Calculated properties

At the PBEsol on r²SCAN+rVV10 geometries level, (001)-oriented polar orthorhombic Hf₀.₅Zr₀.₅O₂ (space group Pca2_1) between short-circuited (110)-oriented tungsten electrodes (8 cation planes thick, ordered alloy, bcc W strained to fit the film, abrupt single-domain model, polarization counted from cubic fluorite, with 1/6 O removed for each outermost cation at its top interface, polarized away from the top interface) (remark: not checked against measurements; includes any change in the interface's reconstruction) shows an energy change from the stoichiometric interface (relative to O2 at 0 K, uncorrected) of 4.11 eV per O removed.